Relaxed structures from a DFT study of Ga on Ge's site next to N on Ge's site in Ge (Fd-3m); at the measured lattice

They can include metastable forms, forms that only their symmetry keeps from distorting, and reference structures, such as a clean host or a free molecule. Many lattices were held, and may come from another functional. Learned potentials proposed many of the starting structures, and made any amorphous part.

A supercell with the defect (1 Ga, 214 Ge and 1 N atoms, charge -1, net moment 1 μB), relaxed in HSE06:
216
Lattice="-16.9712 0.0001 0 -0.0001 16.9732 0 0 0 -16.9735" pbc="T T T"
Ge -16.267 0.703 -16.26
Ge -10.609 0.705 -16.259
Ge -4.948 0.702 -16.262
Ge -13.441 3.538 -16.261
Ge -7.779 3.536 -16.261
Ge -2.121 3.533 -16.27
Ge -10.612 6.368 -16.262
Ge -4.953 6.361 -16.266
Ge -7.782 9.194 -16.27
Ge -2.126 9.19 -16.257
Ge -16.264 12.023 -16.257
Ge -10.611 12.019 -16.26
Ge -7.776 14.846 -16.261
Ge -13.437 14.851 -16.265
Ge -16.272 6.415 -16.211
Ge -13.486 9.195 -16.216
Ge -4.901 12.015 -16.211
Ge -2.12 14.801 -16.216
Ge -3.533 4.947 -14.859
Ge -6.368 7.781 -14.859
Ge -12.025 13.437 -14.851
Ge -14.851 16.263 -14.851
Ge -12.025 2.125 -14.846
Ge -6.361 2.119 -14.845
Ge -0.708 2.123 -14.848
Ge -14.855 4.959 -14.846
Ge -9.195 4.954 -14.846
Ge -12.031 7.784 -14.845
Ge -0.725 7.847 -14.771
Ge -14.924 10.609 -14.778
Ge -9.192 10.608 -14.848
Ge -3.468 10.59 -14.771
Ge -6.356 13.432 -14.846
Ge -0.707 13.364 -14.778
Ge -9.19 16.262 -14.846
Ge -3.531 16.257 -14.845
Ge -13.442 0.703 -13.434
Ge -7.771 0.695 -13.433
Ge -2.12 0.702 -13.431
Ge -16.269 3.539 -13.432
Ge -10.619 3.544 -13.433
Ge -4.947 3.54 -13.436
Ge -13.49 6.414 -13.43
Ge -7.775 6.368 -13.436
Ge -2.143 6.365 -13.436
Ge -10.612 9.195 -13.432
Ge -4.95 9.172 -13.436
Ge -13.445 12.024 -13.438
Ge -7.776 12.018 -13.432
Ge -16.264 14.843 -13.438
Ge -10.611 14.845 -13.434
Ge -4.901 14.797 -13.43
Ge -16.467 9.387 -13.234
Ge -1.928 11.82 -13.234
N -0.664 10.649 -12.066
Ge -14.854 2.123 -12.023
Ge -9.19 2.125 -12.024
Ge -3.53 2.126 -12.022
Ge -12.046 4.978 -12.026
Ge -6.334 4.981 -12.02
Ge -0.706 4.963 -12.024
Ge -14.93 7.847 -12.004
Ge -9.188 7.786 -12.022
Ge -3.436 7.88 -12.025
Ge -12.031 10.608 -12.022
Ge -6.352 10.609 -12.024
Ge -14.924 13.363 -12.023
Ge -9.192 13.433 -12.023
Ge -3.469 13.357 -12.004
Ge -12.047 16.24 -12.021
Ge -6.337 16.242 -12.026
Ge -0.708 16.257 -12.022
Ga -1.901 9.414 -10.829
Ge -16.468 11.82 -10.802
Ge -16.27 0.703 -10.609
Ge -10.617 0.698 -10.611
Ge -4.946 0.704 -10.609
Ge -13.432 3.532 -10.609
Ge -7.767 3.547 -10.613
Ge -2.12 3.544 -10.61
Ge -16.266 6.365 -10.587
Ge -10.61 6.369 -10.61
Ge -4.887 6.428 -10.636
Ge -13.444 9.19 -10.604
Ge -7.77 9.195 -10.61
Ge -10.612 12.017 -10.609
Ge -4.95 12.021 -10.587
Ge -13.486 14.801 -10.609
Ge -2.126 14.843 -10.604
Ge -7.782 14.855 -10.609
Ge -0.705 7.88 -9.294
Ge -14.931 10.59 -9.262
Ge -3.436 10.611 -9.294
Ge -0.726 13.357 -9.261
Ge -12.019 2.117 -9.199
Ge -6.358 2.128 -9.199
Ge -0.708 2.127 -9.2
Ge -14.842 4.947 -9.196
Ge -9.186 4.957 -9.2
Ge -3.526 4.973 -9.204
Ge -12.022 7.78 -9.193
Ge -6.342 7.789 -9.204
Ge -9.188 10.608 -9.2
Ge -12.031 13.431 -9.199
Ge -6.368 13.444 -9.196
Ge -14.856 16.257 -9.199
Ge -9.197 16.268 -9.199
Ge -3.536 16.266 -9.194
Ge -13.44 0.702 -7.782
Ge -7.778 0.712 -7.786
Ge -2.121 0.705 -7.783
Ge -16.266 3.54 -7.782
Ge -10.603 3.537 -7.786
Ge -4.943 3.545 -7.786
Ge -13.436 6.362 -7.776
Ge -7.77 6.372 -7.786
Ge -2.094 6.428 -7.842
Ge -16.266 9.172 -7.78
Ge -10.61 9.195 -7.783
Ge -4.887 9.222 -7.842
Ge -13.491 12.015 -7.829
Ge -7.775 12.021 -7.782
Ge -2.143 12.021 -7.779
Ge -16.272 14.797 -7.829
Ge -10.612 14.847 -7.782
Ge -4.954 14.852 -7.776
Ge -14.856 2.119 -6.368
Ge -9.189 2.125 -6.369
Ge -3.531 2.128 -6.371
Ge -12.016 4.952 -6.366
Ge -6.358 4.957 -6.371
Ge -0.71 4.981 -6.395
Ge -14.843 7.782 -6.361
Ge -9.186 7.785 -6.371
Ge -3.526 7.789 -6.388
Ge -12.046 10.611 -6.393
Ge -6.334 10.605 -6.395
Ge -0.706 10.609 -6.378
Ge -14.856 13.432 -6.374
Ge -9.196 13.431 -6.368
Ge -3.534 13.444 -6.361
Ge -0.705 16.242 -6.393
Ge -12.025 16.263 -6.368
Ge -6.363 16.272 -6.366
Ge -16.268 0.695 -4.958
Ge -10.609 0.706 -4.952
Ge -4.944 0.712 -4.951
Ge -7.774 3.54 -4.955
Ge -2.117 3.547 -4.961
Ge -16.266 6.368 -4.954
Ge -10.603 6.371 -4.951
Ge -4.943 6.372 -4.959
Ge -7.768 9.199 -4.961
Ge -2.121 9.195 -4.959
Ge -16.269 12.018 -4.953
Ge -10.619 12.019 -4.959
Ge -4.947 12.021 -4.954
Ge -13.441 14.846 -4.953
Ge -7.779 14.847 -4.95
Ge -13.44 3.536 -4.95
Ge -13.432 9.195 -4.947
Ge -2.121 14.855 -4.947
Ge -12.024 2.122 -3.536
Ge -6.361 2.125 -3.54
Ge -0.706 2.125 -3.54
Ge -14.856 4.954 -3.533
Ge -9.189 4.954 -3.54
Ge -3.53 4.957 -3.543
Ge -12.019 7.785 -3.532
Ge -6.358 7.785 -3.543
Ge -0.708 7.786 -3.54
Ge -14.854 10.608 -3.537
Ge -9.189 10.61 -3.54
Ge -3.53 10.608 -3.541
Ge -12.026 13.432 -3.539
Ge -6.361 13.431 -3.533
Ge -0.708 13.433 -3.537
Ge -14.855 16.262 -3.539
Ge -9.193 16.264 -3.536
Ge -3.531 16.269 -3.532
Ge -13.443 0.705 -2.12
Ge -7.777 0.706 -2.12
Ge -2.118 0.698 -2.112
Ge -16.268 3.544 -2.11
Ge -10.609 3.538 -2.12
Ge -4.944 3.537 -2.126
Ge -13.44 6.368 -2.116
Ge -7.778 6.371 -2.126
Ge -2.121 6.369 -2.119
Ge -16.27 9.195 -2.117
Ge -10.616 9.197 -2.113
Ge -4.946 9.195 -2.119
Ge -13.442 12.02 -2.117
Ge -7.771 12.018 -2.11
Ge -2.121 12.017 -2.116
Ge -16.267 14.845 -2.117
Ge -10.609 14.844 -2.12
Ge -4.947 14.847 -2.116
Ge -14.855 2.125 -0.703
Ge -9.193 2.122 -0.705
Ge -3.53 2.117 -0.71
Ge -12.025 4.953 -0.704
Ge -6.363 4.952 -0.712
Ge -0.705 4.978 -0.683
Ge -14.856 7.784 -0.698
Ge -9.197 7.785 -0.71
Ge -3.536 7.78 -0.706
Ge -12.047 10.607 -0.682
Ge -6.337 10.611 -0.683
Ge -0.708 10.608 -0.698
Ge -14.851 13.437 -0.704
Ge -9.19 13.432 -0.703
Ge -3.531 13.431 -0.698
Ge -0.709 16.24 -0.682
Ge -12.02 16.267 -0.709
Ge -6.362 16.263 -0.704
